electron-attachment-induced fragmentation of vapor-phase Si(GeH3)F3 into Si(GeH3)F2⁻ and neutral F by PBE0-D3(BJ)//ωB97X-D3(BJ) (remark: not checked against measurements) -> thermodynamic threshold (T = 0 K) 4.53 eV
the reaction CH2CHCCH* → CHCHCCH* + H* on Al-terminated θ-CuAl2(001) by r2SCAN+rVV10//rev-vdW-DF2 (remark: not checked against measurements) -> reaction energy at infinite separation of the adsorbed species 0.49 eV